PBEsol run on GaBN₂ in No. 160 finished: second-order elastic constant C13 = 113.1 GPa, second-order elastic constant C33 = 660.7 GPa, second-order elastic constant C44 = 132.7 GPa, ν_VRH = 0.269, Vickers hardness predicted by an empirical model = 20.28 GPa, isotropic aggregate VP = 8.983 km/s
PBEsol run on tantalum monosulfide in No. 109 finished: second-order elastic constant C13 = 155.9 GPa, second-order elastic constant C33 = 298.3 GPa, second-order elastic constant C44 = 109.2 GPa, ν_VRH = 0.294, isotropic aggregate VP = 5.508 km/s, aggregate shear-wave velocity VS = 2.976 km/s
r²SCAN run on NaLuTe₂ in No. 194 finished: second-order elastic constant C13 = 16.23 GPa, second-order elastic constant C33 = 59.28 GPa, second-order elastic constant C44 = 7.10 GPa, ν_VRH = 0.304, isotropic aggregate VP = 2.982 km/s, aggregate shear-wave velocity VS = 1.583 km/s
vdW-DF3-opt1 run on Hf₂Pt₂GaBi in No. 115 finished: second-order elastic constant C13 = 112.4 GPa, second-order elastic constant C33 = 205.7 GPa, second-order elastic constant C44 = 61.33 GPa, ν_VRH = 0.328, isotropic aggregate VP = 3.992 km/s, aggregate shear-wave velocity VS = 2.020 km/s
r²SCAN run on Mn₂Ir₃Ge in No. 194 (remark: not the ground state) finished: second-order elastic constant C13 = 130.2 GPa, second-order elastic constant C33 = 343.7 GPa, second-order elastic constant C44 = 35.21 GPa, maximum site-projected spin moment = 4.288 Bohr magnetons, ν_VRH = 0.359, isotropic aggregate VP = 4.599 km/s
r²SCAN run on Sc₂InSbO₆ in No. 146 finished: second-order elastic constant C13 = 86.07 GPa, second-order elastic constant C33 = 166.9 GPa, second-order elastic constant C44 = 62.15 GPa, ν_VRH = 0.310, isotropic aggregate VP = 6.302 km/s, aggregate shear-wave velocity VS = 3.307 km/s
PBEsol run on ordered CdS₀.₅Se₀.₅ in No. 156 finished: second-order elastic constant C13 = 41.26 GPa, second-order elastic constant C33 = 88.58 GPa, second-order elastic constant C44 = 13.60 GPa, ν_VRH = 0.371, isotropic aggregate VP = 3.840 km/s, aggregate shear-wave velocity VS = 1.738 km/s
PBEsol run on Y₂Co₅As₂ in No. 123 finished: second-order elastic constant C13 = 106.6 GPa, second-order elastic constant C33 = 204.6 GPa, second-order elastic constant C44 = 73.84 GPa, maximum site-projected spin moment = 0.620 Bohr magnetons, MAE (positive for easy axis) = -0.036 meV atom⁻¹, magnetocrystalline anisotropy energy density (positive for an easy axis) = -0.398 MJ/m³